Computed values

1. tetragonal VTiO4 (space group P-42_1m): DFT (LDA) density of states within about 0.4 eV of the Fermi energy 0.430 states/eV per atom, spin polarization near the Fermi level 63.91 %, highest spin moment of any atom 0.880 Bohr magnetons
2. TiVSi (space group R3m), at 12 GPa: DFT (LDA) density of states within about 0.4 eV of the Fermi energy 0.887 states/eV per atom
3. monoclinic Sn2TiZrSe8 (space group P2/m): vdW-DF-cx density of states within about 0.4 eV of the Fermi energy 0.333 states/eV per atom
4. tetragonal Al8Cu2NiTi (space group P422), (110) biaxial strain, ε = +1.2%: DFT-PBEsol density of states within about 0.4 eV of the Fermi energy 0.448 states/eV per atom, strain energy 1.611 meV atom⁻¹, average in-plane stress (tensile positive) 1.524 GPa
5. monoclinic Co4GeSi3 (space group P2_1): DFT (r2SCAN) density of states within about 0.4 eV of the Fermi energy 0.534 states/eV per atom
6. HfGe2NbO8 (space group C222), -1.2% uniaxial strain along [010]: DFT-PBE density of states within about 0.4 eV of the Fermi energy 0.245 states/eV per atom, strain energy 0.746 meV atom⁻¹, σ (uniaxial, tension positive) -1.313 GPa
7. monoclinic TiTa2CN2 (space group Cm): SCAN density of states within about 0.4 eV of the Fermi energy 0.359 states/eV per atom
8. Hf3Ni2Si3 (space group Cmcm), +1.6% biaxial strain in the (010) plane: WC density of states within about 0.4 eV of the Fermi energy 0.541 states/eV per atom
9. orthorhombic Ni2Fe (space group Fmmm): LAK density of states within about 0.4 eV of the Fermi energy 0.694 states/eV per atom, spin polarization near the Fermi level -64.08 %, highest spin moment of any atom 3.029 Bohr magnetons
10. orthorhombic ZnCd2NiMg2 (space group F222): DFT (r2SCAN) density of states within about 0.4 eV of the Fermi energy 0.294 states/eV per atom
11. Hf2TaNbC4 (space group P4/mmm): DFT-PBE density of states within about 0.4 eV of the Fermi energy 0.266 states/eV per atom
12. trigonal CrNb4TaN6 (space group P3m1), +1.6% uniaxial deformation along [11-20], cell otherwise fixed: DFT (r2SCAN) density of states within about 0.4 eV of the Fermi energy 0.294 states/eV per atom, strain energy 4.777 meV atom⁻¹, σ (uniaxial, tension positive) 9.322 GPa
13. monoclinic Ni3GeSi2 (space group Pm), uniaxially strained by -2% along [001]: DFT (LDA) density of states within about 0.4 eV of the Fermi energy 0.299 states/eV per atom
14. triclinic WNbTa2O8 (space group P-1): DFT-PBEsol density of states within about 0.4 eV of the Fermi energy 0.426 states/eV per atom
15. orthorhombic SnZrSe4 (space group Imma), (100) biaxial strain, ε = -1%: DFT-PBEsol density of states within about 0.4 eV of the Fermi energy 0.282 states/eV per atom
16. trigonal Al2FeLa3O9 (space group P-3m1): DFT-PBE (remark: doubtful) density of states within about 0.4 eV of the Fermi energy 0.370 states/eV per atom, spin polarization near the Fermi level -30.27 %